Calculated properties

formula  space group  case  theory  result
CdGePAs  R3m  -  PBEsol  average DOS within approximately ±0.2 eV of the Fermi level 0.198 states/eV per atom; avg. Fermi velocity vF 3.794 10⁵ m/s
ordered Mg0.5Cd0.5Se (11-20) surface  R3m  4.3 Å thick layer  PBEsol  E_vac − E_VBM 6.09 eV